Simulation summary

r²SCAN+rVV10 gives GaSiSe (space group R-3m) an atomic volume of 23.2 Å3/atom.

r²SCAN+rVV10 gives Na9RhSi6O18 (space group R3c, no. 161) a bulk modulus K of 101 GPa.

r²SCAN+rVV10 gives the (01-11) face of magnesium hydroxybromide (Mg(OH)Br) (space group P-3m1, no. 164) a γ_surf of 0.22 J/m².

r²SCAN+rVV10 gives the CdIn (211) surface (space group P4/mmm, no. 123) a workfunction of 4.13 eV.

Boltzmann equation in PET-MAD, on a structure that the potential relaxed and DFT didn't gives Cs8Pb7GeO12 (space group R3, no. 146) (temperature: 300) a relative weight of the Wigner coherence term in κ_lat at 300 K (BTE with an ML interatomic potential) of 27.68 %, a MLIP-BTE ratio of four-phonon to total scattering for heat-conducting modes at T = 300 K of 9.9 %, a phonon MFP at 50% of cumulative κL at 300 K from the Boltzmann transport equation with an MLIP of 24.1 nm, a κ_lat (a axis, 300 K, MLIP-BTE) of 0.73 W/m·K, a κph,b (300 K, MLIP + BTE) of 0.73 W/m·K and a lattice thermal conductivity κL in the c direction at 300 K from the phonon BTE with a machine learning interatomic potential of 0.72 W/m·K.

DFT-HSE06 gives Ti3Po2O10 (space group P-4m2) a magnetic moment per atom of 0.00 Bohr magnetons per atom.

DFT-r2SCAN predicts that LiTa8Mo4N16 (space group P4/mmm, no. 123) (wavelength: 633, thickness: 10) has a smallest principal plasma frequency ħω_p of 1.70 eV, a ratio of the second-largest to the largest principal plasma energy of 1, a reflectance (633 nm) of 70 %, a plasmonic quality factor −ε1/ε2 at 633 nm of 0.00, a CIE 1976 lightness (L*) of 78 and a CIELAB a* of 11.

DFT-r2SCAN predicts that ZnBe4Te4Se (space group R3m, no. 160) (temperature: 300) has a c-axis lattice thermal conductivity at 300 K from the Boltzmann transport equation with r2SCAN of 16.97 W/m·K.

DFT-PBEsol predicts that Ti4MoCN4 (space group I4/mmm, no. 139) has a bulk modulus K of 312 GPa.

DFT-r2SCAN predicts that ordered Mg0.25Cd0.75 (space group Pm-3m, no. 221) has a bandwidth of hyperbolic dispersion of 0.00 eV, a CIE 1976 a,b chroma of 3, a CIE 1976 lightness (L*) of 95, a CIELAB a* of -3, a CIE 1976 colour parameter b* of 0.0 and a smallest principal plasma frequency ħω_p of 9.26 eV.

DFT-r2SCAN predicts that ordered Mg0.5Zn0.5Se0.5S0.5 (space group P3m1, no. 156) has an aa component of the lattice thermal conductivity tensor at 300 K (BTE with r2SCAN force constants) of 18.91 W/m·K, a b-axis κl at T = 300 K obtained by solving the BTE with the r²SCAN functional of 18.91 W/m·K, a c-axis lattice thermal conductivity at 300 K from the Boltzmann transport equation with r2SCAN of 13.61 W/m·K, a cutoff MFP giving half of the total lattice thermal conductivity at 300 K by the BTE with the r2SCAN meta-GGA of 106.8 nm, an isotopically pure average lattice thermal conductivity at 300 K (r2SCAN, BTE) of 18.01 W/m·K and a four-phonon scattering fraction for heat-carrying modes at 300 K from the Boltzmann transport equation with r2SCAN of 13.5 %.

DFT-r2SCAN gives the (311) surface of LuYCo4 (space group F-43m) a γ_surf of 1.69 J/m².

Boltzmann equation in r²SCAN+rVV10 predicts that zinc-blende cadmium telluride (temperature: 300) has an average lattice thermal conductivity at 300 K (r2SCAN+rVV10) of 5.5 W/m·K, a smallest principal value of the lattice thermal conductivity tensor at 300 K from the Boltzmann transport equation with r²SCAN of 5.49 W/m·K, a lattice thermal conductivity anisotropy ratio κ_max/κ_min at 300 K (BTE, r2SCAN) of 1.00, a mean relative phonon linewidth at 300 K (BTE, r2SCAN) of 2.69 % and a Wigner coherence term as a fraction of the total lattice thermal conductivity at 300 K (r2SCAN, Boltzmann transport) of 1.62 %. Experimentally, CdTe (F-43m) has a thermal conductivity of 6.3 W/(m K) (cubic, 300 K).

phonons alone in PBEsol, with the spins held in order, at 300 K gives FeNi6Cu (space group Fm-3m, no. 225) a phonon contribution to the electrical resistivity at 300 K of 2.20 μΩ cm and an electron MFP for e-ph scattering ℓe-ph(300 K) of 61.0 nm.

r²SCAN+rVV10 gives Ag3AuGa4Te8 (space group Pc, no. 7) a bulk modulus K of 51 GPa.

derived from AMSET without the carriers' screening of phonons (r²SCAN's bands fitted to HSE06's, with spin-orbit coupling), and from the phonons' Boltzmann equation (r²SCAN+U+rVV10) predicts that O1-nickel dioxide (space group P-3m1, no. 164) has a maximum p-type thermoelectric figure of merit at 600 K (κL scaled from 300 K) of 0.010.